{"compound": "cubic lanthanum iron oxide", "space_group": "Pm-3m", "method": "DFT-LDA", "net magnetic moment μ [Bohr magnetons per atom]": 0.51, "experimental value": "LaFeO3 (orthorhombic perovskite, Pnma): saturation moment per atom = 0.0088 μB (single crystal, in a saturating field, weak ferromagnetic moment of canted antiferromagnet)"}
{"compound": "orthorhombic TiSnS4", "space_group": "Imma", "system": "(110) face, 10.0 Å film", "method": "DFT (PBEsol)", "specific surface energy [J/m^2]": 0.33}
{"compound": "monoclinic HfTiN2Cl2", "space_group": "P21/m", "system": "two-dimensional crystal, 2 layers", "method": "PBE+D3(BJ)", "cleavage energy [J/m^2]": 0.26}
{"compound": "Mg2AsCl", "space_group": "R3m", "system": "(11-20) surface, 4.4 Å film", "method": "LAK", "electron affinity [eV]": 3.54}